Compound, Space group, Case, Functional, Remark, Result
Nb4N3, I4/mmm, interstitial aluminum (Al_{i}) diffusion, DFT (r2SCAN), not checked against measurements, migration energy in the (001) plane 3.00 eV; upper bound on the 3D migration barrier 3.92 eV; E_sol of Al at the highest saddle point (μ_Al = E_bulk) 8.13 eV
diffusion of the Ti self-interstitial along the metastable form of the coincidence interface of C54 TiSi2(001) with N-terminated wurtzite AlN(000-1), -, "matched at 4:9 surface cells, rotated by 0.1°, AlN strained by 2.5% and 1.9%, with a the shortest axis and c the longest", DFT-PBEsol, "the same calculation in r2SCAN missed its lab check; an idealized interface; the defect's lowest form includes an antisite, and might come apart; a path might leave an antisite behind; not relaxed in its magnetic state; the clean interface may be only metastable", "energy barrier to migration along [110] 2.29 eV; Em in the plane, perpendicular to [110] 2.45 eV; excess migration barrier over bulk for the easiest direction 1.21 eV; migration barrier in the easiest direction minus the bulk's, plus the segregation energy -2.55 eV"
surface Si vacancy on Si-terminated TiSi2(110) (C49 structure), -, "topmost atoms moved to the most favorable positions found, as-cut periodicity retained", DFT-PBEsol, the same calculation in r2SCAN missed its lab check on pure metals' adatoms; this form of the face wouldn't be stable in equilibrium, migration energy barrier in the [001] direction 0.69 eV; energy barrier for migration parallel to [001] from the lowest metastable minimum on the path 0.49 eV
diffusion of the pair of substitutional S and a vacancy on Ni sites in bulk CsCl-type NiAl, -, -, DFT-PBEsol, not checked against measurements, Em 2.70 eV
4H-SiC, P63mc, "P migration by the interstitial mechanism, path: the lowest for long-range travel within one plane, charge -1", DFT (r2SCAN), not checked against measurements, migration energy 1.27 eV
β-Si3N4, -, "interstitial gold (Au_{i}) diffusion, path: the lowest for long-range travel along one line, charge +1", DFT-PBEsol, not checked against measurements, "migration energy 0.24 eV; activation volume for migration (positive when the barrier increases with pressure) 0.1 Å³; slope of migration energy vs. tensile biaxial strain in the (001) plane -17 meV/%; strain sensitivity of the diffusion (migration) barrier, ∂Em/∂ε, uniaxial stress along [100], tension positive -5 meV/%"
VN, P-6m2, "vacancy-mediated migration of copper, substitutional on the N site, paired with V_N", optB86b-vdW on r2SCAN geometries, not checked against measurements; an upper bound; activation energies built on it missed their lab check, "migration energy in the (001) plane 2.63 eV; upper bound on the 3D migration barrier 4.18 eV; highest saddle-point energy for solute jumps, relative to the most stable solute–vacancy pair 0.12 eV"
diffusion of the Si self-interstitial along the coincidence interface of B20 CoSi(001) with Ta-terminated WC-type TaN(0001), -, "matched at 8:21 surface cells, rotated by 0°, TaN strained by -0.5% and -1.5%", RPBE, the same calculation in r2SCAN missed its lab check; an idealized interface; a path might leave an antisite behind; not relaxed in its magnetic state; the interface was relaxed in a higher electronic state, energy barrier to migration along [100] 1.77 eV; energy barrier to migration along [010] 1.77 eV